Computed values

Calculations on a Si dangling bond (backed by three O) near the interface of nitrided SiO2 on Si0.75Ge0.25(110) strained to Si (6.1 Å into the amorphous SiO2 from interface 1, Fermi level at the VBM of Si0.75Ge0.25, against H2 molecules) with hybrid DFT (HSE06) (remark: one site in one model; not checked against measurements) yield a formation energy relative to the H-passivated site (q = +1) of 1.85 eV, a formation energy relative to the H-passivated site (q = 0) of 1.94 eV and a formation energy relative to the H-passivated site (q = -1) of 3.78 eV.
With DFT (r2SCAN), we obtain for a dangling bond of Si3≡C• type near the SiO$_2$/4H-SiC(1$\bar{1}$00) interface (0.4 Å into the 4H-SiC from interface 1, Fermi level at the VBM of 4H-SiC, against H2 molecules) (remark: one site in one model; not checked against measurements) a formation energy relative to the H-passivated site (q = 0) of 2.15 eV and a formation energy relative to the H-passivated site (q = -1) of 3.53 eV.
With DFT (r2SCAN), we obtain for the Si_2O≡Si• center near the interface in model 2 of HfO$_2$/SiO$_2$ on Si(001) (0.6 Å into the Si from interface 1, the upper (001) face of Si against SiO2, Fermi level at the VBM of Si, against H2 molecules) (remark: one site in one model; not checked against measurements) a formation energy relative to the H-passivated site (q = +1) of 1.36 eV, a formation energy relative to the H-passivated site (q = 0) of 1.33 eV and a formation energy relative to the H-passivated site (q = -1) of 2.16 eV.
Calculations on a Ga dangling bond (backed by three N) near the interface of Si3N4 on the polar faces of GaN (0.6 Å into the GaN from interface 1, the Ga face, (0001), of GaN against Si3N4, Fermi level at the VBM of GaN, against H2 molecules) with HISS (remark: one site in one model; not checked against measurements) yield a formation energy relative to the H-passivated site (q = +1) of -1.80 eV, a formation energy relative to the H-passivated site (q = 0) of 1.20 eV and a formation energy relative to the H-passivated site (q = -1) of 4.86 eV.
Calculations on a Si dangling bond (backed by three Si, a centre of the Pb family) near the interface of SiO2 on Si(001) under 1.5% biaxial tension (0.9 Å into the Si from interface 1, Fermi level at the VBM of Si, against H2 molecules) with hybrid DFT (HSE06) (remark: one site in one model; not checked against measurements) yield a formation energy relative to the H-passivated site (q = +1) of 1.29 eV, a formation energy relative to the H-passivated site (q = 0) of 1.19 eV and a formation energy relative to the H-passivated site (q = -1) of 1.98 eV.
With r2SCAN+rVV10, we obtain for an O dangling bond (backed by three Hf) near the interface of amorphous HfO2 on monolayer WS2 (1.5 Å into the amorphous HfO2 from interface 2, Fermi level at the VBM of monolayer WS2, against H2 molecules) (remark: one site in one model; the defect moves or rebonds away from this site; not checked against measurements) a formation energy relative to the H-passivated site (q = +1) of 2.63 eV.
Calculations on a near-interface Ga dangling bond with three N back-bonds at SiO$_2$ on both polar faces of Al$_{0.25}$Ga$_{0.75}$N (0.6 Å into the Al0.25Ga0.75N from interface 1, the metal face, (0001), of Al0.25Ga0.75N against SiO2, Fermi level at the VBM of Al0.25Ga0.75N, against H2 molecules) with DFT (r2SCAN) (remark: one site in one model; not checked against measurements) yield a formation energy relative to the H-passivated site (q = +1) of -1.33 eV, a formation energy relative to the H-passivated site (q = 0) of 1.05 eV and a formation energy relative to the H-passivated site (q = -1) of 4.17 eV.